compound  space group  system  functional  work function [eV]
WSi2C3  Imm2  (100) surface, 4.6 Å film  DFT (PBEsol)  4.8
Mo₂CrCN₂(11-20) surface  #187  4.2 Å film  BLYP  3.7